DFT results

r2SCAN gives a Ga atom (with a share of the trapped electrons; neighbours O at 1.83, 1.94 and 1.98 Å; nearest metal In at 2.72 Å; 3.02 Å from the defect) at an O vacancy (charge 0; the missing O was bonded to 2 In, 1 Ga and 1 Zn; nearest metals In at 2.3 Å, In at 2.4 Å, Zn at 2.5 Å, Ga at 3.0 Å and Zn at 3.2 Å) in amorphous 2:1:3 indium-gallium-zinc oxide (remark: such values missed their lab check; a learned potential made the glass) a quadrupole coupling C_Q of ⁷¹Ga of 25.1 MHz and a field-gradient asymmetry η of 0.83. r2SCAN predicts that an In atom (with a share of the trapped electrons; neighbours O at 2.17, 2.21, 2.23, 2.34 and 2.37 Å; nearest metal Ga at 3.08 Å; 1.86 Å from the defect) at an O vacancy (charge 0; the missing O was bonded to 2 In and 1 Ga; nearest metals Ga at 1.5 Å, In at 1.9 Å, In at 2.4 Å, In at 3.2 Å and Ga at 3.3 Å) in a-In-Ga-O (cation ratio In:Ga = 2:1) (remark: not checked against measurements; a learned potential made the glass; with the core hole its sign may differ) has an initial-state In 1s binding-energy shift (relative to its element's mean in the defect-free film) of 0.17 eV and an initial-state In 1s binding-energy shift (relative to the same atom without the defect) of 0.54 eV. LAK on r²SCAN geometries gives a Zn atom (bonded to 3 O; to 4 O without the defect; 3.52 Å from the defect) at an O vacancy with one H 6.0 Å away (charge -1; as H on metal; the missing O was bonded to 1 In and 2 Ga; the metals nearest to the vacant site are In at 2.0 Å, Zn at 2.3 Å, Ga at 2.5 Å, Ga at 3.0 Å and In at 3.1 Å) in amorphous In-Ga-Zn oxide (In:Ga:Zn = 2:3:1) (remark: such values missed their lab check; a learned potential made the glass; it may ionize in a larger cell; metals trap two of the electrons, and in HSE06 such forms are almost never as stable as charge +1) a quadrupole coupling C_Q of ⁶⁷Zn of 56.9 MHz. HSE06 ΔSCF on r²SCAN+rVV10 geometries gives a C atom (bonded to 2 H, O and C) of intact adsorbed EtOH on hydroxylated monoclinic HfO₂ (001) facet with 7.6 μ-OH groups per nm² (θ = 0.95 nm⁻²) (remark: not checked against measurements) a core-level C 1s binding-energy shift (relative to C bonded to 2 H, O and C in gaseous EtOH) of -0.18 eV. r²SCAN+rVV10 gives the reaction WCl5 → WCl4* + Cl* (dissociative adsorption) on bare Cu(100) facet (1.01 nm² slab cell) (remark: this method missed its lab check on barriers) an activation barrier (from the adsorbed state) of 0.19 eV, a transition-state energy (relative to the separated reactants) of -3.24 eV and a reverse barrier of 0.16 eV. HSE06 on r²SCAN geometries gives an H atom (neighbours Ga at 1.52 Å (which has 3 O); nearest O at 2.62 and 2.70 Å) at an O vacancy holding one H (charge 0; as H on metal; the missing O was bonded to 3 Ga; nearest metals Ga at 1.5 Å, Ga at 2.9 Å, Ga at 3.1 Å, Ga at 3.2 Å and Ga at 3.3 Å) in a-Ga-Zn-O (cation ratio Ga:Zn = 5:1) (remark: a learned potential made the glass; this form is never the stable one in HSE06) a net s spin on the atom (in its PAW sphere) of 0.000 electrons. HSE06 on r²SCAN geometries gives an O atom (bonded to 3 In; 2.83 Å from the defect) at interstitial H (charge -1; as a hydroxyl; nearest metals Ga at 2.6 Å, In at 2.7 Å, In at 2.7 Å, Zn at 2.8 Å and Zn at 2.8 Å) in amorphous 3:1:2 indium-gallium-zinc oxide (remark: such values missed their lab check; a learned potential made the glass; metals trap two of the electrons, and in HSE06 such forms are almost never as stable as charge +1; includes a lasting rearrangement of the glass) a quadrupole coupling C_Q of ¹⁷O of 5.09 MHz. HSE06 ΔSCF on r²SCAN+rVV10 geometries predicts that an O atom (in C4H10AlO3; bonded to O and C; accepting an H bond from O) of the adsorbed product of the step O-AlEt2* + O3 → O-AlEt(CH2CH2-OOOH)* (earlier: AlEt3 monomer binds at O-H and loses Et as C2H6) on hydroxylated α-Al2O3(0001), with 15.3 bridging OH per nm² (coverage 0.73 per nm²) (remark: not checked against measurements; the product may have lower forms; less sure, as electrons probably drifted into a level that the hole pulls down) has a core-level O 1s binding-energy shift (relative to O bonded to O in gaseous O3) of -3.66 eV. HSE06 ΔSCF on r²SCAN geometries predicts that an Au dopant on a Zr site in monoclinic zirconium(IV) oxide (charge +1, atom: O with 1 Au at 1.98 Å and 2 Zr at 2.12 to 2.15 Å, 2.0 Å from the defect) (remark: such values missed their lab check) has a core-level O 1s binding-energy shift (relative to the same site in the perfect crystal) of 1.09 eV and a core-level O 1s binding-energy shift (relative to the mean over O's sites in the perfect crystal) of 0.84 eV. optB88-vdW//rev-vdW-DF2 predicts that the reaction Al(CH3CH(CH2)CH3)I2* → AlI2* + CH3CH(CH2)CH3* on Al/Cu-terminated η2-CuAl(001) (axes b < c < a) (remark: the same calculation in rev-vdW-DF2 missed its lab check) has an activation barrier from the adsorbed reactant of 0.60 eV and an energy of the transition state relative to the gas-phase reactant of -2.01 eV. r²SCAN+rVV10 predicts that SF₆ on the bare (0001) facet of hexagonal La₂O₃ (coverage 0.83 per nm², reacted: split into SF4 (on La) and 2 × F (on La), 2 S-F bonds opened) (remark: not checked against measurements; other products may be lower) has a reactive adsorption energy from the gas (negative if exothermic) of -1.48 eV. LAK on r²SCAN geometries gives an H atom (of a hydroxyl; nearest O at 0.971 and 2.04 Å; its O has Ga at 1.87 Å (which has 5 O), Ga at 2.14 Å (5 O)) at interstitial H (charge -1; as a hydroxyl; nearest metals Ga at 2.3 Å, Ga at 2.8 Å, Ga at 2.8 Å, Ga at 2.8 Å and Ga at 3.2 Å) in a-In-Ga-O (cation ratio In:Ga = 1:5) (remark: such values missed their lab check, which had only other elements; a learned potential made the glass; the structure isn't a minimum in HSE06; metals trap two of the electrons, and in HSE06 such forms are almost never as stable as charge +1) a quadrupole coupling C_Q of ²H of 0.283 MHz and a field-gradient asymmetry η of 0.07. rev-vdW-DF2 predicts that Al(CH₃)₃F* dissociation into Al(CH₃)₂F* and CH₃* on Pt(111) has a Al-C distance in the transition state (breaking bond) of 2.90 Å, a magnitude of the transition state's imaginary frequency (rigid slab) of 94 cm-1, a net Bader charge on the adsorbate in the transition state of 1.22 e and a zero-point correction to the forward barrier of -0.02 eV. HSE06 predicts that a C dopant on a S site in 2H-moly disulfide (space group #194) (2H polytype, at the measured lattice, charge -1, C3v symmetry, local vibrational mode: the 2nd highest of 2, mainly a stretch of Mo-C, degenerate) has a harmonic wavenumber of 592 cm-1. RPBE on rescaled rev-vdW-DF2 geometries gives subsurface B_i in Al₃Ti(110) (Al termination) (1.4 B/nm², most stable site at a depth of 2.15–5 Å) (remark: the same calculation in rev-vdW-DF2 missed its lab check on pure metals) an absorption energy (B taken from gaseous BH3 minus 3/2 H2, negative if exothermic) of 0.07 eV and an energy relative to B on the surface of -0.44 eV. ωB97X-D3(BJ) predicts that gaseous V(BCl2O)Cl4 has a dipole moment of 0.88 D. rev-vdW-DF2 predicts that CHCHCHCH on Hf/N-terminated HfN(100) has a net Bader charge on the adsorbate of -1.64 e, a work function change on adsorption (one adsorbate per 1.03 nm²) of 0.56 eV and a highest harmonic wavenumber of the adsorbate of 2958 cm-1. HSE06 ΔSCF on r²SCAN+rVV10 geometries predicts that a C atom (in a molecule with no bond to the surface; bonded to H and 2 N; C-N 1.32 to 1.35 Å) of intact adsorbed 1,2,4-triazole on TMS-functionalized α-cristobalite SiO₂(101) with 2.4 O-TMS and 2.4 OH per nm² (θ = 0.61 nm⁻²) (remark: its lab check passed, but had no case like this; one of several forms of this termination) has a core-level C 1s binding energy (from the vacuum level of the adsorbate-free surface, calibrated to one measured line) of 291.31 eV. HISS gives F on O's site in amorphous In-Zn oxide (In:Zn = 1:3) (at an O site originally bonded to Zn at 1.95 Å, Zn at 1.99 Å, Zn at 2.04 Å, In at 2.08 Å, Fermi level at the conduction band minimum, against ½F2 and ½O2) (remark: a learned potential made the glass; not checked against measurements; one site in one model; may include the glass's own relaxation; includes a lasting rearrangement of the glass) a formation energy (charge +1) of -1.59 eV. DD-PBE0 on HSE06 geometries gives the Hf-Zn pair (Hf_In–Zn_Ga) in indium gallium zinc oxide (space group #10) (Ga and Zn ordered in rows, charge +1, spin 1/2, on the In site with 6 O at a mean 2.19 Å, about Cs symmetry, nucleus: Zn with 5 O at 1.96 to 2.20 Å, 2.05 Å from the atom with the most spin, mean of 2 alike) a quadrupole coupling eQVzz/h of ⁶⁷Zn of 17.4 MHz and a net spin on the atom (in its Voronoi cell) of -0.002 electrons. HSE06 predicts that O-deficient site (V_O) with 2 F added, close to the a-ZrO₂/a-Al₂O₃ interface (z = 0.1 Å into amorphous Al₂O₃, with z = 0 at interface 1) (remark: one site in one model; its depth differs with its charge) has a net spin moment (charge state +1) of 1 μB and a largest Hirshfeld spin of one atom, on O (charge state +1) of 0.52 μB. r2SCAN gives the Cu-O pair (Cu_Ga–O_As) in gallium monoarsenide (charge -1, C3v symmetry, local vibrational mode: the only one, 2-fold degenerate) a share of the mode's kinetic energy (on the defect's O) of 0.92, a share of the mode's kinetic energy (on a Ga 2.01 Å from the defect's O, the highest in share of 3 such) of 0.02, a share of the mode's kinetic energy (on a Ga 2.01 Å from the defect's O, the 2nd highest in share of 3 such) of 0.02 and a share of the mode's kinetic energy (on a Ga 2.01 Å from the defect's O, the 3rd highest in share of 3 such) of 0.02. r2SCAN predicts that H_i near the a-HfO₂/a-Al₂O₃ interface (2.7 Å inside a-HfO₂ from interface 1, coordinated by 1 O (q = +1) or 2 Hf (q = -1)) (remark: one site in one model; shallow levels aren't counted; includes a wider rearrangement of the stack; its depth differs with its charge) has a stable charge with the Fermi level at the VBM of amorphous HfO2 of 1 e and a stable charge with the Fermi level at the CBM of amorphous HfO2 of -1 e. DD-PBE0 predicts that a single F-for-O substitution in an amorphous oxide with cation composition In:Ga:Zn = 4:1:1 (where the host O had one 1.82 Å bond to Ga and two bonds to In of 2.11 and 2.17 Å) (remark: a learned potential made the glass; not checked against measurements; one site in one model) has a Fermi level, counted upwards from the conduction band minimum, at which the ion takes two electrons and parts into a neutral O vacancy and a distant ion (charge +1) of 0.37 eV. r²SCAN+rVV10 predicts that a shorted capacitor of polar (Pca21) Hf0.5Zr0.5O2 (001) between N-ended MoN(0001) electrodes (8 cation planes thick, ordered alloy, NiAs-type MoN strained to fit the film, abrupt single-domain model, polarization counted from cubic fluorite) (remark: this method missed its lab check; the electrode is strained by up to 8.1%; an electrode reconstructed; includes any change in the interface's bonding) has a change in the electron barrier on polarization switching (pointing away from the electrode minus toward it) of -0.68 eV and an effective screening length of -0.049 Å. transition-state theory on r²SCAN+rVV10 with PBEsol's prefactor gives a single Ni adatom at a B step (with a triangular microfacet) of Zr(0001) (remark: this method missed its lab check on barriers; the adatom is metastable, as it's lower once it enters or rearranges the surface; the slab's magnetism may be an artefact; the prefactor is assumed, and may be tenfold off) a rate per path of descending the step by exchange (25 °C) of 2.4e+07 s⁻¹, a rate per path of descending the step by exchange (100 °C) of 2.6e+08 s⁻¹, a rate per path of descending the step by exchange (250 °C) of 4e+09 s⁻¹ and a rate per path of descending the step by exchange (400 °C) of 1.8e+10 s⁻¹. RPBE gives substitutional Co at the Al site of the Σ5 (210)[001] symmetric tilt grain boundary in CsCl-type NiAl (solute coverage of one atom per 0.73 nm²) (remark: not checked against measurements) a Rice-Wang change in the work of separation per solute atom (negative if embrittling) (solute at its most stable site on either fracture surface) of 0.27 eV. HSE06 on r²SCAN geometries gives Zn_i at the core of the undissociated screw dislocation in elemental silicon (space group #227) (Burgers vector 1/2⟨110⟩, line along ⟨110⟩, core structure: glide set, reconstructed with a double period, one defect per 15.4 Å of line) (remark: the same calculation in r2SCAN missed its lab check; the clean core has a lower form, which was corrected for) a binding energy to the dislocation (positive if they attract, Fermi level 0.22 eV above the valence band) of 1.02 eV and a binding energy to the dislocation (positive if they attract, Fermi level 0.95 eV above the valence band) of 1.59 eV. r²SCAN on HSE06 geometries predicts that the Al-N pair (Al_Y–N_O) in cubic yttrium sesquioxide (charge 0, spin 1/2, on the Y site with 6 O at a mean 2.28 Å, about C1 symmetry, nucleus: Al with 3 O at 1.84 to 1.88 Å and 1 N at 1.95 Å, part of the defect, 1.95 Å from the atom with the most spin) has a quadrupole coupling eQVzz/h of ²⁷Al of -5.44 MHz and a net spin on the atom (in its Voronoi cell) of -0.007 electrons. r²SCAN+rVV10 predicts that the reaction O-AlEt2* + H2O → O-AlEt(OH)* + C2H6 (co-reactant's ligand exchange; following O-H* + AlEt3 → O-AlEt2* + C2H6; the grafted Al is bonded to one O and one OH of the surface) on amorphous Ta₂O₅ with a surface OH concentration of 4.7 per nm² (1.27 nm² slab cell) (remark: one patch of a glass that a learned potential made) has a length of the new Al-O bond in the product of 1.72 Å and a length of the new H-O bond in the product of 0.96 Å. HISS gives the P vacancy-H complex in the near-interface region of coherent In₀.₅Ga₀.₅As on (001) InP (2.3 Å deep in InP, measured from interface 1) (remark: one site in one model; one charge is only metastable; the same calculation in HSE06 missed its lab check) a transition level above valence band of In0.5Ga0.5As (0/-1) of 1.20 eV, a transition level above valence band of In0.5Ga0.5As (0/-2) of 1.18 eV and a transition level above valence band of In0.5Ga0.5As (-1/-2) of 1.17 eV. r2SCAN gives nickel disilicide (space group #225) (CaF2-type, under uniaxial tensile stress along [100]) a volume change (at 15% tensile strain) of 4.3 %, a volume change (at 17.5% tensile strain) of 5.3 %, a volume change (at 20% tensile strain) of 6.3 %, a volume change (at 22.5% tensile strain) of 7.4 %, a volume change (at 25% tensile strain) of 8.4 % and a volume change (at 27.5% tensile strain) of 9.4 %.